According to DFT-HSE06, Mg_Hf-C_O in m-HfO2 (most stable geometry for each charge state) (remark: the supercell may bias an open shell's anisotropy; not checked against measurements) has a lowest principal value of the elastic dipole (positive if it expands the crystal) (charge +1, Fermi level at the valence band top) of -7.1 eV, a middle principal value of the elastic dipole (positive if it expands the crystal) (charge +1, Fermi level at the valence band top) of -5.5 eV and a highest principal value of the elastic dipole (positive if it expands the crystal) (charge +1, Fermi level at the valence band top) of 7.3 eV.